First-principles data

We ran r2SCAN+rVV10 on PdS2Se4Ta2 in C2/m and found that its unscreened plasma energy of free electrons is 1.62 eV, its least unscreened plasma energy over polarisations is 0.35 eV, its lowest plasmon is 20.53 eV, its sunlight absorbed by an opaque piece is 65 %, its daylight through a 10 nm film is 40 % and its width of hyperbolic range is 0.20 eV.
When Ca2Pt7GaP3 in I-4m2 is calculated with r2SCAN meta-GGA, the permittivity at 633 nm (ε1) is -1.6 and the permittivity at 633 nm (ε2) is 24.